First-principles data

Q: What does RPBE on rescaled rev-vdW-DF2 geometries give for surface-bound atomic sulfur on molybdenum (110) (sulfur coverage of 1.8 nm⁻², most stable position) (remark: the same calculation in rev-vdW-DF2 missed its lab check on pure metals)?
A: The adsorption energy (S taken from gaseous H2S minus H2, negative if exothermic) is -2.60 eV.

Task: estimate the ωB97X-D3(BJ) result for gaseous PbH2⁺ (doublet, in loosely held pieces, cation of: lead dihydride).
Answer: zero-point energy 0.327 eV

Q: What does rev-vdW-DF2 give for the reaction Cu(P(CH3)3)(acac)(g) + 3/2 [Al(N(CH3)2)3]2(g) + 7/2 H2(g) → CuAl2(s) + Al(N(CH3)2)2(acac)(g) + P(CH3)3(g) + 7 HN(CH3)2(g) (acac: acetylacetonate) (remark: this method missed its lab check, putting depositions too far uphill)?
A: The electronic reaction energy is 1.81 eV, the reaction free energy with each gas at 1 bar (200 °C) is -0.78 eV, the reaction free energy with each gas at 1 bar (300 °C) is -1.41 eV and the reaction free energy with each gas at 1 bar (400 °C) is -2.01 eV.

Task: estimate the r²SCAN-D4//PBE0-D3(BJ) result for the gas-phase reaction Ir(iPr-amd)(cod) → Ir(iPr-amd) + cod (cod: 1,5-cyclooctadiene, iPr-amd: N,N'-diisopropylacetamidinato) (remark: not checked against measurements).
Answer: bond dissociation enthalpy at 298 K 482.6 kJ/mol

Task: estimate the rev-vdW-DF2 result for the band of the twist of CH2 bonded to C and N (3 modes per cell) at the reacting site after the step N-H* + Hf(NEtMe)4 → N-Hf(NEtMe)3* + HNEtMe on AlN(10-10), with one NH2 on each top Al and one H on each top N (0.9 nm² cell) (remark: not checked against measurements; the product may have lower forms).
Answer: infrared intensity (per cell, field normal to the surface) 3.4 km/mol

Q: What does HSE06 hybrid DFT give for L21 AlCu2Zr (r2SCAN-relaxed structure)?
A: The mean Fermi velocity is 8.68 ×10⁵ m/s.

Q: What does harmonic transition-state theory on r²SCAN+rVV10//rev-vdW-DF2 give for the reaction SiHOC(CH3)(CHC(CH3)(O))* → acac* + SiH* on Si-terminated MnP-type RhSi(011) (axes b < a < c) (acac: acetylacetonate) (remark: the same calculation in rev-vdW-DF2 missed its lab check on barriers)?
A: The log10 of the forward rate constant in s⁻¹ (200 °C) is -2.1, the log10 of the forward rate constant in s⁻¹ (300 °C) is 0.9, the log10 of the forward rate constant in s⁻¹ (400 °C) is 2.9 and the log10 of the backward rate constant in s⁻¹ (300 °C, per site at unit coverages) is 9.3.

Q: What does scalar-relativistic r²SCAN give for a neutral N atom interacting with a neutral Tc atom in vacuum (lowest of the calculated electronic states)?
A: The energy of the next electron configuration found above the lowest (0.15 Å apart) is 0.17 eV, the energy of the next electron configuration found above the lowest (0.8 Å apart) is 0.69 eV, the energy of the next electron configuration found above the lowest (0.9 Å apart) is 0.14 eV, the energy of the next electron configuration found above the lowest (1 Å apart) is 0.27 eV, the energy of the next electron configuration found above the lowest (1.1 Å apart) is 0.59 eV and the energy of the next electron configuration found above the lowest (1.2 Å apart) is 0.33 eV.

Q: What does r²SCAN+rVV10 give for the reaction Si-O + HF → Si-F + H-O of one molecule with one Si-O bond in SiOₓ glass (x = 1.5, simulated as Si44O66) (lowest-lying among such bonds considered) (remark: this method missed its lab check on reaction energies; the glass is a bond-switching model)?
A: The reaction energy (from the free gas and the empty glass, negative if favourable) is -0.70 eV.

Q: What does r²SCAN+rVV10 give for the band of the symmetric Ge-H stretch of GeH3 bonded to Si (one mode per cell) at the reacting site after the step GeH4(g) → GeH3* + H* (at the two atoms of one dimer (bare Si and bare Si)) on clean Si(001)-(2×1) surface (supercell cross-section 2.4 nm²) (remark: not checked against measurements; this method's intensities are noisy on Si and Ge, and weak ones by twofold or more; the product may have lower forms)?
A: The infrared intensity (per cell, field normal to the surface) is 16 km/mol.

Task: estimate the RPBE//r²SCAN+rVV10 result for the reaction SiH2* → SiH* + H* (decomposition of an adsorbed fragment; the group's H moves to a surface Ge atom that is two bonds from its site) bridging the two atoms of one dimer (Ge and Ge) on otherwise clean Si(001)-(2×1) with a Ge top layer (periodic surface cell, 2.36 nm²) (remark: r2SCAN+rVV10 missed its lab check on barriers; the path was followed in a higher electronic state).
Answer: activation barrier 1.30 eV and reverse barrier 0.63 eV

Task: estimate the HSE06 hybrid DFT result for interstitial N in β-Si3N4 [P63/m] (charge +2, spin 1/2, about Cs symmetry, nucleus: Si with 4 N at 1.67 to 1.94 Å, 2.68 Å from the atom with the most spin) (remark: the isotropic part lacks core polarization).
Answer: principal ²⁹Si hyperfine value (smallest in size) -30.0 MHz, principal ²⁹Si hyperfine value (middle in size) -30.2 MHz and principal ²⁹Si hyperfine value (largest in size) -51.9 MHz

Task: estimate the r2SCAN meta-GGA result for an O atom (bonded to 1 In, 2 Ga and 1 Zn; 3.30 Å from the defect) at interstitial H (charge -1; as a hydroxyl; nearest metals Ga at 2.5 Å, Ga at 2.6 Å, Ga at 2.9 Å, Ga at 3.0 Å and Zn at 3.2 Å) in amorphous In-Ga-Zn oxide (In:Ga:Zn = 1:2:1) (remark: not checked against measurements; a learned potential made the glass; metals trap two of the electrons, and in HSE06 such forms are almost never as stable as charge +1; without the cell's charged background, about 0.2 eV higher per unit of positive charge; with the core hole its sign may differ).
Answer: initial-state O 1s binding-energy shift (relative to its element's mean in the defect-free film) 0.07 eV and initial-state O 1s binding-energy shift (relative to the same atom without the defect) 0.08 eV

Task: estimate the optB88-vdW//rev-vdW-DF2 result for a (102)-oriented surface of orthorhombic Rh2Si [No. 62] (outer planes as cut: Rh/Rh/Rh/Rh at depths of 0.0/0.4/0.6/0.7 Å, axes: 5.5 × 3.9 × 7.4 Å) (remark: not checked against measurements).
Answer: work function 4.92 eV

Q: What does r²SCAN+rVV10//rev-vdW-DF2 give for the reaction C5H6* → C5H5* + H* on the Ru(10-15) surface (remark: the same calculation in rev-vdW-DF2 missed its lab check)?
A: The activation barrier from the adsorbed reactant is 0.48 eV and the energy of the transition state relative to the gas-phase reactant is -2.70 eV.

Task: estimate the r2SCAN meta-GGA result for Co_C in cubic CNb [No. 225] (remark: not checked against measurements).
Answer: solution energy (against bulk Co and diamond) 2.79 eV